First-principles data

When the Mo2N (fcc metal with ordered N in half of its octahedral holes)(001) / fcc Rh(111) junction (lower crystal first, 5:15 ratio of surface cells, max. strain 1.9%, 4° between close-packed directions of adjacent crystals) is calculated with r²SCAN (remark: an idealized interface), the interlayer spacing (between the lower Mo2N and the upper Rh) is 2.29 Å, the shortest N-Rh nearest-neighbor distance across the Rh-on-Mo2N interface is 2.19 angstrom and the shortest Mo-Rh nearest-neighbor distance across the Rh-on-Mo2N interface is 2.44 angstrom.